First-principles data

monoclinic ZrCu2S3 (P21/m) by DFT-LDA (remark: doubtful: it relaxed to a cell whose proportions differ from the given one's by over 8%) => atomic volume 17.4 A^3/atom
TlHf2C MAX phase by GGA-PBEsol => atomic volume 17.4 A^3/atom
Zr4TiTaN6 (Amm2), -2% biaxial strain in the (100) plane by PET-MAD-S 1.6 (machine-learned potential) => atomic volume 11.0 A^3/atom
monoclinic HgCd4Te2Se3 (Cm), (100)-plane biaxial strain: -1.5% by r²SCAN => maximum first-shell Hg–neighbour separation r_max 2.700 Å, lattice strain perpendicular to the (100) planes 1.417 %
hexagonal NiCoFe6 (P-6m2) by GGA-PBEsol => atomic volume 9.9 A^3/atom
trigonal Pb7SiC4 (P3m1) by MS-PBEl => DOS near EF (about ±0.4 eV) 0.305 states/eV per atom
monoclinic ordered GeSe0.25Te0.75 (Pm), at 6 GPa by r²SCAN => calculated bandgap 0.16 eV
orthorhombic In2La2ZnMg (Cmme) by r²SCAN => calculated bandgap 0.00 eV
rock-salt tantalum monocarbide by BLYP => DOS near EF (about ±0.2 eV) 0.334 states/eV per atom, average band velocity magnitude at EF 9.118 10⁵ m/s
InGa2 (I4/mmm) by DFT-LDA => atomic volume 20.1 A^3/atom
rhombohedral WV4C4O (R-3m) by r²SCAN => atomic volume 9.3 A^3/atom
hexagonal Hf6Sb2As (P-62m) by r²SCAN+SOC => DOS near EF (about ±0.2 eV) 0.775 states/eV per atom
tetragonal AlInSc2N4 (P4mm) by MS2 => calculated bandgap 0.48 eV
orthorhombic AuCs4H3 (Pmmm) by r²SCAN => atomic volume 37.4 A^3/atom
CsPbH (P21/m) by GGA-PBEsol (remark: doubtful: the gap is so narrow that the bands may be inverted) => electron band mass 0.09 m0
tetragonal Be4ZnS2Se3 (I-4m2) by SevenNet-l3i5 (machine-learned potential) => modulus of rigidity (Hill average) 41.08 GPa, modulus of elasticity (Hill average) 105.0 GPa, C11 141.0 GPa, C12 32.84 GPa, C13 60.68 GPa, C33 118.6 GPa
orthorhombic In3S4 (Cmmm), -3% axial strain in the [010] direction by PET-MAD-S 1.6 (machine-learned potential) => E_strained − E_unstrained 7.447 meV/atom, uniaxial tensile stress (negative in compression) -3.633 GPa
tetragonal RhZrHf4 (P4/mmm) by GGA-PBEsol => C33 144.5 GPa, C44 68.13 GPa, ν (Hill average) 0.319, polycrystalline P-wave velocity 3.921 km s⁻¹, polycrystalline transverse sound velocity 2.020 km s⁻¹, elastic Debye temperature θD 248.1 K
monoclinic MnZnSnAgSe4 (C2), uud spin arrangement by HISS => net magnetic moment μ 0.17 μB per atom
rhombohedral ordered Ga0.5Al0.5Sb (R3m) by optB88-vdW => electron band mass 0.03 m0
monoclinic Sn4Ge2Se3Te3 (P2/m), (001)-plane biaxial strain: +0.5% by GGA-PBEsol => atomic volume 27.0 A^3/atom
tetragonal ZnCd4SeTe4 (I-4m2) by PET-OMAD-S (machine-learned potential) => lowest zone-center optical phonon frequency (negative if imaginary) 30.09 cm^-1
orthorhombic GaZr (Cmcm), in the ZrSi lattice by r²SCAN+SOC => DOS near EF (about ±0.2 eV) 0.537 states/eV per atom, average band velocity magnitude at EF 4.534 10⁵ m/s
CuGa2Te4 (Aem2) by r²SCAN => volumetric mass density 5.760 g/cm^3, average nearest-neighbour interatomic distance 2.588 Å, lattice parameter along the a axis 8.396 Å, length of lattice vector b 8.297 Å, c-axis length 11.81 Å